[PBEsol on HSE06 geometries] beta-Ga2O3 (C2/m, #12), complex formed by Ca at the Ga position and F at the O position (CaGa–FO), charge +1, spin 1/2, on the O site with 3 Ga at a mean 1.91 Å and the Ga site with 6 O at a mean 2.00 Å, about C1 symmetry, nucleus: Ga with 6 O at 1.93 to 2.07 Å, 2.07 Å from the atom with the most spin (remark: the isotropic part lacks core polarization): isotropic hf interaction constant a of ⁶⁹Ga = -37.5 MHz, axial hyperfine coupling constant b of ⁶⁹Ga (with A∥ = a + 2b) = -0.34 MHz